First-principles data

[PBEsol] rhombohedral Pd6AuSn12 (R-3), neutral missing Pd atom, 38-atom cell: N(E) within ~0.4 eV of EF = 0.471 states/eV per atom
[LAK] hexagonal Zr3NiIrPdAl3 (P-6): N(E) within ~0.4 eV of EF = 0.413 states/eV per atom, alloy formation enthalpy from the P-62m parent compounds Zr3Ir2PdAl3 and Zr3Ni2PdAl3 = -7.529 meV atom⁻¹
[MS-B86bl] hexagonal Mg3Pd (P63cm): N(E) within ~0.4 eV of EF = 0.423 states/eV per atom
[PBEsol] SrCa3Ag4 (Pmm2): N(E) within ~0.4 eV of EF = 0.553 states/eV per atom
[AM05] orthorhombic La2CuZn4Ga3 (C222), Li dopant on a Zn site (site 3 of 3), 1 in 12: N(E) within ~0.4 eV of EF = 0.462 states/eV per atom
[r²SCAN-L] HfTa4VC4 (P2/m): N(E) within ~0.4 eV of EF = 0.341 states/eV per atom
[HSE12] trigonal Ag8Cu (P-31m), neutral antisite Cu on the Ag sublattice (next to 9 Ag and 3 Cu), 27-atom cell (remark: doubtful): N(E) within ~0.4 eV of EF = 0.263 states/eV per atom
[r²SCAN+D3(BJ)-ATM] YMo2Si2C (P4/mmm), neutral Y interstitial, 48-atom cell: N(E) within ~0.4 eV of EF = 0.497 states/eV per atom
[GFN1-xTB (tight binding)] hexagonal ZrWMo2S8 (P-6m2), neutral missing S atom (site 2 of 4), 36-atom cell (remark: doubtful: it relaxed to a cell whose proportions differ from the given one's by over 8%): N(E) within ~0.4 eV of EF = 0.268 states/eV per atom
[HSE06+D3(BJ)] TaWS3Se (Pm): N(E) within ~0.4 eV of EF = 0.303 states/eV per atom
[BEEF-vdW] orthorhombic VPd5 (Cmmm): N(E) within ~0.4 eV of EF = 1.137 states/eV per atom, near-EF spin polarization = 36.35 %, maximum site-projected spin moment = 1.079 μ_B
[HSEsol] tetragonal LaMnGe (P4/nmm), neutral missing Mn atom, 24-atom cell (remark: doubtful: the result may owe much to the strain of another method's geometry): N(E) within ~0.4 eV of EF = 0.551 states/eV per atom, near-EF spin polarization = -20.68 %
[r²SCAN+SOC] rhombohedral Zr6NO (R-3): N(E) within ~0.4 eV of EF = 0.636 states/eV per atom
[LDA] tetragonal Ag15In4Sn (P4/mmm): N(E) within ~0.4 eV of EF = 0.303 states/eV per atom
[LDA] monoclinic MoV3Se8 (Pm), neutral B interstitial, 24-atom cell: N(E) within ~0.4 eV of EF = 0.532 states/eV per atom, total spin magnetic moment of the cell = 0.002 μ_B, maximum site-projected spin moment = 0.004 μ_B
[r2SCAN] orthorhombic In9Ga2Sn (Pmmm), neutral missing Ga atom, 24-atom cell: N(E) within ~0.4 eV of EF = 0.433 states/eV per atom
[PBEsol] HfTi6SiC4 (P-6m2), neutral C vacancy (site 2 of 2), 48-atom cell: N(E) within ~0.4 eV of EF = 0.497 states/eV per atom
[HISS] cubic HfZr3P4 (Pm-3m): N(E) within ~0.4 eV of EF = 0.346 states/eV per atom
[r2SCAN] trigonal Mo2Ru3Co2 (P3m1): N(E) within ~0.4 eV of EF = 0.952 states/eV per atom, near-EF spin polarization = -21.12 %, maximum site-projected spin moment = 2.001 μ_B
[optPBE-vdW] La2Pt4Ga3Si (C222), Hg substituting for Ga (5-fold site), 1 in 9: N(E) within ~0.4 eV of EF = 0.511 states/eV per atom
[MS-PBEl] orthorhombic Zr2NiSi3 (Fmmm), neutral antisite Ni on the Si sublattice (site 2 of 2), 24-atom cell: N(E) within ~0.4 eV of EF = 0.420 states/eV per atom
[HSE06] tetragonal HfZrPd2Cu2Al2 (P-4m2): N(E) within ~0.4 eV of EF = 0.307 states/eV per atom
[vdW-DF2] monoclinic Si6CGe5 (Pm): N(E) within ~0.4 eV of EF = 0.067 states/eV per atom
[r²SCAN+SOC] hexagonal LaYSc6 (P-6m2), neutral interstitial Y, 24-atom cell: N(E) within ~0.4 eV of EF = 1.378 states/eV per atom